Computed values

[PBE] LiCa₂Ag₃ intermetallic (P-3m1) (remark: doubtful: the cell and its end members may not have kept one structure): energy of mixing from LiAg and CaAg in the Pm-3m structure = 41.58 meV/atom